DFT (PBEsol) predicts that Si migration by the interstitial mechanism in zinc-blende GaAs in F-43m (path: the lowest for long-range travel, charge 0) (remark: a rival form or path lies close; the same calculation in r2SCAN missed its lab check) has a migration volume (positive if pressure raises the barrier) of -2.1 Å^3, a lowest slope of migration energy vs. tensile biaxial strain in the (001) plane among hop orientations of -15 meV/%, a rate of change of the diffusion barrier with equibiaxial tensile strain in the (001) plane, highest value over orientations of 60 meV/%, a min. dE_m/dε over orientations (uniaxial stress ∥ [110], tensile ε > 0) of -15 meV/% and a maximum strain derivative of the migration barrier over orientations, uniaxial stress along [110] (tensile strain positive) of 33 meV/%.
HSE06 ΔSCF on r2SCAN+rVV10 geometries gives an F atom (in F5W; bonded to W; 2.8 Å above the adsorbate-free surface's top heavy atom) of the adsorbed product of the step WF6 → WF5* + F* on bare, unpassivated (-111) surface of the monoclinic polymorph of HfO2 (surface coverage 0.76 nm⁻²) (remark: not checked against measurements; the product may have lower forms) a F 1s binding energy shift relative to F bonded to W in gas-phase WF6 of -3.35 eV.
r2SCAN meta-GGA predicts that Br on S's site in zinc-blende ZnS in F-43m has a QTAIM charge of the Br atom with the defect in the +1 charge state of -0.56 e.
r2SCAN+rVV10 gives a metal-ferroelectric-metal stack of (001)-oriented P4mm PbZr0.5Ti0.5O3 and Cu(001) electrodes at zero bias (16 cation planes thick, ending in (Zr,Ti)O2 below and PbO above, ordered alloy, fcc Cu strained to fit the film, single domain, polarized away from the top interface, planes counted from the interface that the polarization points away from) (remark: not checked against measurements; an interface reacted) a cation–anion polar displacement along the film normal in cation plane 7 of 0.46 Å, a cation–anion polar displacement along the film normal in cation plane 8 of 0.34 Å, a cation–anion polar displacement along the film normal in cation plane 9 of 0.46 Å, a cation–anion polar displacement along the film normal in cation plane 10 of 0.34 Å, a cation–anion polar displacement along the film normal in cation plane 11 of 0.46 Å and a cation–anion polar displacement along the film normal in cation plane 12 of 0.34 Å.
DFT (PBEsol) predicts that the band of the O-H stretch of OH bonded to Si (2 modes per cell) at the reacting site before the step O-H* + SiMe3(OMe) → O-SiMe2(OMe)* + CH4 on a-SiO2 terminated by OH at an areal density of 4.1 nm⁻² (cell area 1.5 nm²) (remark: not checked against measurements; one small patch, and a learned potential made the glass) has an IIR per cell (E ⊥ surface) of 120 km/mol.
LAK gives C on O's site in a stack of monoclinic HfO2(001) between TiN(111) electrodes (1.4 Å from the outermost electrode layer at interface 1, site with 2 Hf + 1 Ti nearest neighbours, areal density 6.3×10¹³ cm⁻²) (remark: one site in one model; the defect moves or rebonds away from this site) a number of electrons donated to the metal gate by the defect, Bader partitioning of -0.85 and a charge state of the C atom by Bader charge partitioning of -2.17 e.
rev-vdW-DF2 gives the reaction Ni(Me-amd)2(g) + 4 SiH3Cl(g) → NiSi2(s) + 2 CH3NC(CH3)NCH2(g) + 2 SiCl2(g) + 7 H2(g) (Me-amd: N,N'-dimethylacetamidinate) (remark: this method missed its lab check, putting depositions too far uphill) a reaction energy (electronic) of 3.03 eV, a free energy of reaction, ΔGr, at 200 °C and a partial pressure of 1 bar for each gas of -1.13 eV, a free energy of reaction, ΔGr, at 300 °C and a partial pressure of 1 bar for each gas of -1.87 eV and a free energy of reaction, ΔGr, at 400 °C and a partial pressure of 1 bar for each gas of -2.62 eV.
HSE06 hybrid DFT gives the (Al_Si–v_Si) defect complex in diamond cubic Si (lowest-energy configuration for each charge state) a formation energy shift per percent of tensile biaxial (001) strain, q = +1, at EF = EV of 60 meV/%, a lowest slope of formation energy vs. tensile strain among defect orientations, uniaxial stress along [110], charge +1, Fermi level at the valence band maximum of 10 meV/% and a maximum strain derivative of the defect formation energy over orientations, uniaxial tension along [110], charge state +1, Fermi level at the VBM of 46 meV/%.
PBE0-D3(BJ)//ωB97X-D3(BJ) gives gaseous BH2(AsH3) (name: (arsine)dihydridoboron) (remark: not checked against measurements; the neutral has a lower form; this method's vertical and adiabatic electronic energies are in an impossible order, so at least one is poor) an EA (adiabatic, to the rearranged anion) of 3.35 eV.
PBE0-D3(BJ) on r2SCAN+rVV10 geometries predicts that one CO2 molecule in amorphous TiSi2O6 (at one cell's bottleneck, in a ring of 7 Si and 7 O atoms, centred 1.74 Å from the nearest atom of the undisturbed glass, closest contact C to O 2.56 Å) (remark: not checked against measurements; a learned potential made the glass; for the intact gas, which may also react with the glass) has an activation energy of permeability (peak of the lowest-barrier path across the glass, gas-phase reference) of 1.03 eV and a percolation barrier for diffusion through the glass, measured from the deepest site of 1.56 eV.
r2SCAN meta-GGA predicts that monoclinic (P21/c) ZrO2 with Ti on 12.5% of the cation sites (clamped to the polar phase's (111) plane at 0% biaxial strain, in its own lowest orientation, one quasi-random Zr28Ti4O64 cell) (remark: not checked against measurements; the monoclinic phase is strongly distorted) has a ΔE relative to the polar Pca2_1 film of 4.1 meV per formula unit.
RPBE on r2SCAN geometries predicts that a recoiling P atom in InP in F-43m (bonded to 4 In, 144-atom cell at 0 K, kicked about 3° off [100], 52° from pointing at a bonded neighbour, on a line that passes 1.9 Å from the In atom 4.5 Å ahead, one trajectory after a recoil of 10.9 eV) (remark: not checked against measurements) has a stored energy of the relaxed damage of 5.14 eV.
transition-state theory on r2SCAN+rVV10 predicts that a single Cu adatom on Ag(100) (remark: this method missed its lab check on barriers; the prefactor is assumed, and may be tenfold off) has a rate constant kex(25 °C) per path for exchange with a surface atom of 10000 s⁻¹, a rate constant kex(100 °C) per path for exchange with a surface atom of 530000 s⁻¹, a rate constant kex(250 °C) per path for exchange with a surface atom of 4.9e+07 s⁻¹ and a rate constant kex(400 °C) per path for exchange with a surface atom of 6e+08 s⁻¹.
HSE06 hybrid DFT gives Ga_Sb in α-Sb2Te3 (atoms exchanged with reservoirs of the pure elements) (remark: an unsure finite-size correction; not checked against measurements) a formation energy for EF in the middle of the band gap of -0.23 eV, a formation energy in the -1 charge state with the Fermi level at the valence band maximum of 0.08 eV and a formation energy in the -2 charge state with the Fermi level at the valence band maximum of 0.24 eV.
r2SCAN+rVV10 + transition-state theory with a kT/h prefactor predicts that a normal Al-O bond close to the 4H-SiC(0001)/Al2O3 interface (1.3 Å into the amorphous Al2O3 from interface 1, the Si face, (0001), of 4H-SiC against Al2O3, total charge 0, reaction: among the atoms of Al-O + HF, a step that breaks O-H and forms O-H) (remark: one path at one site in one model; a more direct path may be much lower; not checked against measurements) has a log10 of the ZPE-corrected forward rate constant in s⁻¹ at 125 °C of 0.2, a log10 of the ZPE-corrected forward rate constant in s⁻¹ at 400 °C of 5.6, a decadic logarithm of the ZPVE-corrected rate constant of the reverse reaction in s⁻¹ at 125 °C of 5.2 and a decadic logarithm of the ZPVE-corrected rate constant of the reverse reaction in s⁻¹ at 400 °C of 8.6.
RPBE-D3(0) on r2SCAN+rVV10 geometries gives one Cl atom on free-standing monolayer 1H-MoS2 lacking two S atoms, one from each face and as near each other as possible (remark: barely checked against measurements) a BE at the most stable site (vs. gas-phase atom, positive if bound) of 3.27 eV, a deepest-site energy with respect to half a Cl2 molecule of -1.97 eV and a relative stability vs an adatom on the pristine sheet at the deepest site (negative = more stable) of -2.41 eV.
r2SCAN ΔSCF on r2SCAN+rVV10 geometries gives an F atom (bonded to C, and to Al of the surface) of intact adsorbed CH2F2 on bare α-Al2O3(0001) (coverage 0.73 per nm²) (remark: not checked against measurements) a F 1s binding energy shift relative to F bonded to C in gas-phase CH2F2 of 0.20 eV, a F 1s CLS in the initial-state approximation, relative to F bonded to C in isolated CH2F2 molecules of 1.84 eV and a final-state contribution to the F 1s core-level shift relative to F bonded to C in gas-phase CH2F2 of -1.64 eV.
r2SCAN on HSE06 geometries predicts that the (N_O–Sc_Zr) defect complex in monoclinic ZrO2 in P2_1/c (charge -1, spin 1/2, on the O site with 4 Zr at a mean 2.21 Å, about C1 symmetry, nucleus: O with 3 Zr at 2.13 to 2.25 Å and 1 Sc at 2.20 Å, 2.75 Å from the atom with the most spin) (remark: this charge is never the stable one) has a nuclear quadrupole coupling constant of ¹⁷O of -0.74 MHz and a ∫(ρ↑ − ρ↓) dV over the atom's Voronoi cell of 0.032 electrons.
LAK on r2SCAN geometries gives a Ga atom (bonded to 4 O; 3.95 Å from the defect) at an O vacancy (charge +2; the missing O was bonded to 2 In and 2 Ga; nearest metals Ga at 1.7 Å, Ga at 2.2 Å, In at 2.5 Å, In at 2.9 Å and Ga at 3.1 Å) in amorphous oxide of In and Ga in the atomic ratio 1:5 (remark: such values missed their lab check; a learned potential made the glass; includes a lasting rearrangement of the glass) a NQCC C_Q for Ga-71 of 25.1 MHz.
r2SCAN meta-GGA predicts that an additional He atom in a-Ta2N (averaged over supercells, no ZPE correction) (remark: not checked against measurements; a cell of the glass isn't fully settled; the settled glass's own saddles weren't calculated, which makes the barrier unsure; a most stable site has a host atom moved to another place, and a lower one may have been missed; one hop may have a higher saddle; for H in metallic glasses such barriers are mostly above the measured ones; a learned potential made the glass) has an activation barrier for diffusion of 2.78 eV.
r2SCAN+rVV10 predicts that rock-salt GaN co-doped with 12.5 at.% Be and 12.5 at.% Sn (cation basis) (cell and ions relaxed to zero stress, single Ga36Be6Sn6N48 SQS cell) has a mean net Bader charge of Ga of 1.74 e, a mean net Bader charge of Sn of 2.23 e, a mean net Bader charge of Be of 1.73 e and a mean net Bader charge of N of -1.80 e.
B3LYP-D4/C-PCM gives the intermediate in the aqueous cleavage of the Si-Cl bond of Si(SiH3)3-Cl (a cluster model of silicon after a halogen's etch) by acid hydrolysis with H3O⁺ (4 further explicit waters, etchant at 1 mol/L, associative path; at this point: adduct) an interatomic distance r(Si-Cl) for the bond to the departing group of 2.433 Å, a Si–O distance to the incoming group of 2.022 Å and an entering group–reaction centre–leaving group bond angle of 178 deg.
PBE0-D3(BJ)/SMD//B3LYP-D4 gives the oxidation of the Si-Si linkage in Si(SiH3)(OH)2-SiH3 (a molecular model of silicon) in aqueous media with H2O2 as the oxidant (1 explicit waters beyond the reactants, c(etchant) = 1 mol/L, multistep oxidation) (remark: this method missed its lab check; the change with temperature is unreliable) a log10 of the per-bond transition state theory rate in s⁻¹ at 80 °C in 1 M etchant of -4.5.
HSE06 hybrid DFT gives a Hf atom (bonded to 7 O at 2.04 to 2.67 Å; 3.4 Å from the defect's centre; 2.3 Å into the amorphous HfO2 from the SiO2/HfO2 interface nearest the channel's upper face) at an O vacancy (charge +2; 3.5 Å into the amorphous HfO2 from the SiO2/HfO2 interface nearest the channel's upper face) in a stack of HfO2/SiO2 on Si(110) (remark: one small model of the interface; includes a wider rearrangement of the stack; atoms move off their sites; the defect has rebonded away from its first site) a hafnium partial atomic charge (IAO scheme, ground state) of 1.68 e.